Simulation summary

initially bare TiN(100), then modified (added H: 5.6 per nm²), recoil ejection of TiH from the surface, kick along the outward normal to the group TiH as a whole, which has 4 Ti-N and 1 Ti-H bonds to the surface and whose Ti lies 2.19 Å below the highest atom, 0.71 nm² cell at 0 K, one trajectory after a recoil of 8.847 eV
functional: r2SCAN molecular dynamics
local moment μ(TiH) (within atomic spheres, t = 102.74 fs): 2.05 Bohr magnetons
local moment μ(TiH) (within atomic spheres, t = 131.24 fs): 2.07 Bohr magnetons